InGaZnO4 in the amorphous phase, O atom (bonded to 3 In and 1 Zn; 4.00 Å from the defect) at an O vacancy holding one H (charge -1; as H on metal; the missing O was bonded to 1 In, 1 Ga and 1 Zn; nearest metals Ga at 1.4 Å, In at 1.7 Å, Zn at 2.2 Å, Zn at 3.3 Å and In at 3.5 Å) | r2SCAN meta-GGA (remark: not checked against measurements; a learned potential made the glass; metals trap two of the electrons, and in HSE06 such forms are almost never as stable as charge +1; without the cell's charged background, about 0.2 eV higher per unit of positive charge; with the core hole its sign may differ) | O 1s BE shift (initial state only) vs. mean O BE of the defect-free film: 0.15 eV | defect-induced initial-state shift in the O 1s binding energy of the same atom: 0.07 eV
amorphous SiO2 with 4.1 OH/nm², bis(2,4-dimethylpentadienyl)ruthenium adsorbed on a full inhibitor layer of acetic acid (bound by AcOH + OH* → C2H3O2* + H2O; 3.4 per nm²), less one molecule per cell,, A = 1.45 nm², P = 10 Pa | transition-state theory on HSE06-D3(BJ)//r2SCAN+rVV10 (remark: not checked against measurements; one patch of a glass that a learned potential made; the slab has a lower form; with estimated vibrations) | log10 θ_eq of the intact molecule at 250 °C, neglecting reactions: -7.6